Calculated properties

Si(001)-2×1 slab with Ge as its top layer and no other adsorbates, reaction BCl* → B* + Cl* (decomposition of an adsorbed fragment; the group's Cl moves to a surface Ge atom that is two bonds from its site) bridging the two atoms of one dimer (Ge and Ge), 2.36 nm² cell by r2SCAN+rVV10 (remark: this method missed its lab check on barriers; a state with two lone dangling bonds may have a lower, spin-polarized form; the reference surface isn't in its lowest form) => activation barrier 1.42 eV, reverse barrier 0.49 eV
surface-fluorinated α-Al$_{2}$O$_{3}$(0001), 10.2 F nm⁻², ligand transfer F* + CCl4 → Cl* + CFCl3, which hands Cl to a top Al atom (originally bonded to 2 O and 2 F), 1.37 nm² cell by HSE06-D3(BJ)//r2SCAN+rVV10 (remark: r2SCAN+rVV10 missed its lab check on barriers; the starting site has a lower form) => activation barrier (from the adsorbed state) 0.51 eV, transition-state energy (relative to the separated reactants) 0.11 eV, reverse barrier (from the adsorbed products) 0.53 eV, overall barrier (largest rise from any state to a later one, desorption included) 0.51 eV
otherwise H-terminated Si(110), reaction CH3* + H* → CH4(g) (recombinative desorption) at two top atoms that face each other across a trough (Si-CH3 and Si-H), 1.25 nm² cell by RPBE//r2SCAN+rVV10 (remark: r2SCAN+rVV10 missed its lab check on barriers) => activation barrier (from the start of the path) 2.80 eV, reverse barrier (from the adsorbed products) 1.22 eV
β-Si3N4(0001) with 6.0 OH and 6.0 NH per nm², etch step (*N)Si(OH)3 + H2O(g) → *NH + Si(OH)4(g) (H2O breaking the last Si-N back bond; once the site has reacted with 2 H2O), 1.50 nm² cell by HSE06-D3(BJ)//r2SCAN+rVV10 (remark: r2SCAN+rVV10 missed its lab check on barriers; the reference surface relaxed to a lower form; the surface is metastable, as it has a lower form) => activation barrier (from the adsorbed state) 1.97 eV, transition-state energy (relative to the separated reactants) 1.35 eV, reverse barrier (from the adsorbed products) 2.46 eV